Computed values

| Crystal | System | Functional | Remark | ²⁹Si isotropic hf coupling (Axx + Ayy + Azz)/3 [MHz] | A_dip(²⁹Si) (A∥ = A_iso + 2A_dip) [MHz] |
|---|---|---|---|---|---|
| Si | sulfur–vacancy pair (Va_Si–S_Si), charge +1, spin 1/2, about Cs symmetry, nucleus: Si with 3 Si at 2.36 to 2.48 Å, 3.66 Å from the atom with the most spin, mean of 2 alike | DD-PBE0 on HSE06 geometries | the isotropic part lacks core polarization | -39.0 | -2.46 |